Task: estimate the r2SCAN result for the hcp-Ru Σ7 (0001) twist GB with Mo at the boundary (substitutional (Ru replaced), solute loading 0.75 atoms per nm²).
Answer: shortest Mo-Ru distance 2.66 Å, Bader charge of the Mo solute 0.81 e and expansion normal to the boundary, relative to the clean one 0.01 Å